| compound | symmetry | functional | result |
|---|---|---|---|
| intermetallic Zr2RuZn3 | R-3m, #166 | DFT-r2SCAN | average partial charge on zirconium by Bader partitioning 1.29 e; average partial charge on ruthenium by Bader partitioning -1.35 e; average partial charge on zinc by Bader partitioning -0.41 e |
| Sr4SBr6 | P42/nmc, #137 | r²SCAN+rVV10 | average partial charge on strontium by Bader partitioning 1.59 e; average partial charge on sulfur by Bader partitioning -1.50 e; average partial charge on bromine by Bader partitioning -0.81 e |
| intermetallic Mg3PdZn2 | Cmmm, #65 | DFT-r2SCAN | average partial charge on magnesium by Bader partitioning 1.56 e; average partial charge on palladium by Bader partitioning -2.03 e; average partial charge on zinc by Bader partitioning -1.32 e |
| BiMnAlO5 | Pbam | r²SCAN+U | average partial charge on bismuth by Bader partitioning 2.05 e; average partial charge on manganese by Bader partitioning 2.01 e; average partial charge on aluminum by Bader partitioning 2.58 e; average partial charge on oxygen by Bader partitioning -1.33 e |